## thermal ALD of CoSi2 on Co/Si-terminated CoSi2(110) from Co(EtCp)2, then SiCl4, then H2, doses: 10 Pa for 2 s then 100 Pa for 10 s then 100 Pa for 10 s, with 5 s purges
a mean-field microkinetic model on rev-vdW-DF2 (worse than guessing on published processes) results
remark: this model missed its lab check; growth from the precursor alone may be false; the model has no sink for the precursor's carbon, so any that stays limits growth; some by-products' volatility is assumed; no growth of CoSi2, with solid C favoured; that may be false, as this functional puts deposition too far uphill
net Co gain per ALD cycle at a substrate temperature of 400 °C: 0.081 atoms/nm²
net Si gain per ALD cycle at a substrate temperature of 400 °C: 0.16 atoms/nm²

## thermal atomic layer deposition of Co on Co(0001) with Co[MeC(NMe)2]2 as precursor and Si₂H₆ as co-reactant, doses: 10 Pa for 2 s then 100 Pa for 10 s, with 5 s purges, Me-amd: N,N'-dimethylacetamidinate
a mean-field microkinetic model on r2SCAN+rVV10//rev-vdW-DF2 (worse than guessing on published processes) results
remark: this model missed its lab check; the model has no sink for the precursor's carbon, so any that stays limits growth; the precursor may be bound too weakly, as this method favours another spin; saturation is unsure, as dense layers rebuild the surface; no growth of Co, with solid Si3N4 favoured; that may be false, as this functional puts deposition too far uphill
net Co gain per ALD cycle at a substrate temperature of 200 °C: 0.00 atoms/nm²